First-principles data

r2SCAN+rVV10 run on Mn3 Sn1 in No. 223, lattice fixed to that of V3Sn finished: net moment = 2.68 μB/atom
r2SCAN meta-GGA run on Pd3Ni13 in P-6m2, at 5 GPa finished: net moment = 0.69 μB/atom